Calculated properties

PBEsol+D3(BJ) run on InS (R3̄m) (remark: doubtful: it includes the strain energy of another functional's geometry) finished: E − E(Pnnm) = 40.57 meV per atom
r2SCAN run on TiWC₂ (P31m) finished: DOS within ~0.4 eV of EF = 0.407 states/eV per atom
PBEsol run on Ga6PAs4Sb (Pmm2) finished: VRH shear modulus G = 41.79 GPa, E_VRH = 104.1 GPa, Poisson's ratio (Voigt–Reuss–Hill average) = 0.246, calculated Vickers hardness (empirical relation) = 6.310 GPa, polycrystalline P-wave velocity = 4.879 km s⁻¹
r²SCAN+SOC run on Zr3Pd5AuAl3 (Imm2) finished: DOS within ~0.4 eV of EF = 0.523 states/eV per atom
r2SCAN run on V₂RbCsN₄ (F4̄3m), ε_[110] = +2%, uniaxial finished: volume per atom = 17.9 Å³ per atom
PBEsol run on GdOH (P4/nmm) (remark: without LO-TO splitting) finished: ω_max(Γ) = 1206 cm^-1
vdW-DF-cx run on Ag2GaBS4 (I-4) finished: hole effective mass mh* harmonically averaged over directions = 0.816 m_e
TM run on Ga₂SiS (I4̄2d) finished: calculated minimum vertical band gap = 1.704 eV